First-principles data

Within HSE06, cubic HgBe3Te4 (P-43m) is found to have a calculated band gap of 1.7 eV.
rhombohedral RhMgCa2O6 (R-3) ((0001)-plane biaxial strain: -3.6%, cell clamped out of plane) was studied in PBEsol+DMFT (remark: not the ground state), where its calculated band gap equals 0.0 eV.
tetragonal KHBr2 (I4/mcm) (+3% shear, axes [001] and [100]) was studied in GW (G0W0 from r2SCAN), where its calculated band gap equals 6.9 eV.
Within HSE06, orthorhombic SnHfCd2Cu4S8 (Amm2) (-0.8% axial strain in the [100] direction) is found to have a calculated band gap of 1.7 eV.
monoclinic LaO2 (C2/m) was studied in HSE06, where its calculated band gap equals 5.3 eV.
orthorhombic BaP2O4H4 (Ccce) (-1% axial strain in the [001] direction) was studied in rev-vdW-DF2, where its calculated band gap equals 5.0 eV.
trigonal Rh8HfIn3 (P3m1) was studied in HSE06, where its calculated band gap equals 0.0 eV.
Within optPBE-vdW, orthorhombic PtSeO4 (Cmcm) (lattice parameters set to NiSeO4 values) is found to have a calculated band gap of 0.8 eV.
monoclinic MoNbTi2Se8 (Cm) (+1% isotropic strain within the (100) plane) was studied in r2SCAN+rVV10, where its calculated band gap equals 0.0 eV.
tetragonal CuMn7N2 (P4/mmm) was studied in LAK, where its calculated band gap equals 0.0 eV.
Within DD-r2SCANH, monoclinic C24H16S2 (P21/c) is found to have a calculated band gap of 3.3 eV.
TaMoN (P4/nmm) (+2% uniaxial strain along [001], other dimensions held) was studied in PBEsol, where its calculated band gap equals 0.0 eV.